First-principles data

We ran r2SCAN meta-GGA on Mn-for-Ni substitution at the Σ5 (310)[001] STGB of fluorite NiSi2 (most stable solute configuration, Γ = 1/0.92 atoms/nm²) and found that its shortest Mn-Si distance from the solute is 2.27 Å, its Bader charge of the Mn solute is -0.44 e, its Hirshfeld magnetic moment of the Mn solute is 0.00 μB and its Voronoi volume of the Mn solute is 10.6 Å³.